Computed values

With hybrid DFT (HSE06), we obtain for K substituting for Cs in CsCaN3O6 (space group R3) (1 in 4) a lattice constant a of 7.879 Å, a length of lattice vector c of 9.644 Å, an average distance from the dopant site to its 24 nearest neighbors of 3.590 Å and a change in average atomic volume of -1.656 %.

With hybrid DFT (HSE06), we obtain for Cd2ZnS2Te (space group Cm) a lattice constant a of 13.98 Å, a cell length b of 4.185 Å, a length of lattice vector c of 5.937 Å, a ρ of 5.064 g/cm³, a mean NN distance of 2.481 Å and an angle β between the conventional lattice vectors a and c of 114.5 deg.